Computed values

Task: estimate the DFT (r2SCAN) result for SnGeBi2Te5 (R3m) (remark: doubtful).
Answer: effective mass of electrons 0.20 m0

Task: estimate the GW (G₀W₀@PBE) result for SnSi3 (P-4m2) (+2% biaxial strain in the (110) plane).
Answer: theoretical E$_g$^dir 0.788 eV

Task: estimate the DFT (PBE) result for RbScHf$_2$O$_6$ (Amm2).
Answer: harmonic average of the effective mass of holes over crystal directions 1.841 m0

Q: What does DFT (PBE) give for MgSnSiO$_5$ (Amm2) (under uniaxial strain of +2.4% in the [001] direction, other dimensions fixed)?
A: The E$_{strain}$ is 5.806 meV per atom and the axial stress under uniaxial loading (tensile positive) is 6.618 GPa.

Task: estimate the DFT (PBEsol) result for NaSnN (P6$_3$mc) (uniaxially strained by -1% along [0001]).
Answer: average transverse strain 0.089 %

Task: estimate the rev-vdW-DF2 result for CrMoO$_6$ (P2$_1$/m) (-0.75% equibiaxial strain in (001)).
Answer: unit-cell parameter a 4.011 Å, b 3.548 Å, c-axis length 13.80 Å, ρ$_{calc}$ 4.124 g/cc, mean nearest-neighbor separation 1.709 Å and shortest bond length from Mo to its first coordination sphere 1.685 Å

Task: estimate the PBE0+D3(BJ) result for Cu2Ti3TeP6O24 (R3) (+3% biaxial strain in the (0001) plane, other dimensions held).
Answer: theoretical E$_g$^dir 3.122 eV

Q: What does PET-OMat-S (machine-learned potential) give for MoWCo4 (P-6m2)?
A: The enthalpy of formation is 0.02 eV per atom.

Q: What does DFT-LDA give for AgLiTcCl$_6$ (R3)?
A: The average volume per atom is 19.9 Å3/atom.

Q: What does DFT (PBE) give for Sc$_5$InN$_6$ (P2/m) (uniaxially strained by +2% along [010])?
A: The min. optical phonon freq. at Γ (imag. as negative) is 113.3 cm⁻¹.

Task: estimate the PET-OMat-S (machine-learned potential) result for In$_2$BSb$_3$ (I$\bar{4}$m2).
Answer: elastic constant C$_{44}$ 31.05 GPa

Task: estimate the DFT (r2SCAN) result for RbMgBi (P4/nmm) (lattice parameters set to KMgBi values).
Answer: theoretical E$_g$^dir 1.151 eV